wurtzite AlN in P63mc, Y on Al's site next to Zn on Al's site, charge 0, spin 1/2, about Cs symmetry, nucleus: N with 4 Al at 1.89 to 1.90 Å, 2.99 Å from the atom with the most spin, mean of 2 alike
functional: r2SCAN on HSE06 geometries
¹⁴N NQCC: -0.14 MHz
spin density integrated over the atom's Voronoi cell: 0.022 electrons

h-boron nitride, vacancy on the N sublattice next to Si on the B site (VN–SiB), at the measured lattice, charge -1, spin 1/2, about C2 symmetry, nucleus: N with 2 B at 1.42 to 1.43 Å and 1 Si at 1.86 Å, 1.86 Å from the atom with the most spin, mean of 2 alike
functional: r2SCAN on HSE06 geometries
¹⁴N NQCC: -0.57 MHz
spin density integrated over the atom's Voronoi cell: 0.025 electrons

gallium mononitride, interstitial Be atom next to Fe on the Ga site (Beᵢ–Fe_Ga), charge +1, spin 2, about Cs symmetry, nucleus: N with 1 Be at 1.65 Å, 3 Ga at 1.98 to 2.03 Å and 1 Fe at 2.19 Å, 2.19 Å from the atom with the most spin, mean of 2 alike
functional: PBEsol on HSE06 geometries
remark: the sign means little, as η is near 1
¹⁴N NQCC: -0.67 MHz

beta-trisilicon tetranitride, vanadium on the Si site, charge 0, spin 1/2, about Cs symmetry, nucleus: N with 2 Si at 1.71 to 1.72 Å and 1 V at 1.84 Å, 1.84 Å from the atom with the most spin, mean of 3 alike
functional: r2SCAN on HSE06 geometries
¹⁴N NQCC: 0.80 MHz
spin density integrated over the atom's Voronoi cell: -0.012 electrons

ordered Hf₀.₅Zr₀.₅O₂ in Pc, Sc on the Hf site next to N on the O site (ScHf–NO), polar orthorhombic phase, Hf and Zr in alternate (001) planes, charge +1, spin 1/2, on the O site with 2 Hf and 1 Zr at a mean 2.11 Å, about C1 symmetry, nucleus: N with 1 O at 1.39 Å, 1 Sc at 2.08 Å and 1 Zr at 2.21 Å, part of the defect and with the most spin
functional: r2SCAN on HSE06 geometries
¹⁴N NQCC: -7.22 MHz
spin density integrated over the atom's Voronoi cell: 0.762 electrons

sinoite (disilicon dinitride oxide), Ni on the Si site (NiSi), charge 0, spin 2, about C1 symmetry, nucleus: N with 2 Si at 1.70 Å and 1 Ni at 1.84 Å, 1.84 Å from the atom with the most spin
functional: r2SCAN on HSE06 geometries
¹⁴N NQCC: -0.76 MHz
spin density integrated over the atom's Voronoi cell: 0.343 electrons